Calculations on SrInPO4 [No. 62] with r²SCAN+rVV10 with independent particles and HSE06's gap, where absorption reaches 1 per μm (remark: by direct transitions alone, 0.14 eV above the indirect gap) yield a photon energy at which absorption reaches 1 per μm of 4.09 eV. Calculations on LiBF4 [I41/amd] with DFT-HSE06 yield a calculated least direct gap of 11.74 eV.